* the first transition state in the aqueous cleavage of the Al-N bond of AlF2(H2O)-NHAl(OH)2(H2O) (a cluster model of AlN) by HCl, 3 further explicit waters, etchant at 1 mol/L, its parts already together, a path on which the metal first binds the new group; at this point: Al-Cl forms and H transfer: ωB97M-V/SMD//B3LYP-D4 WBI of the Al–N bond to the leaving group 0.45, central Al atomic charge (IAO) 1.43 e, IAO partial charge of the leaving nitrogen atom -1.04 e, Wiberg bond order of the Al–Cl bond being formed 0.44
* first TS of the aqueous AlCl2(H2O)-NH2 + H3PO4 reaction (Al-N bond breaking, cluster model of AlN), 3 further explicit waters, etchant at 1 mol/L, a path on which the metal first binds the new group; at this point: Al-O forms: ωB97M-V/SMD//B3LYP-D4 WBI of the Al–N bond to the leaving group 0.40, central Al atomic charge (IAO) 1.23 e, IAO partial charge of the leaving nitrogen atom -0.82 e, Wiberg bond order of the Al–O bond being formed 0.06